Computed values

Within PET-OMAD-S (machine-learned potential), Ir4RhAl5 in P4/m is found to have an average volume per atom of 13 Å3/atom.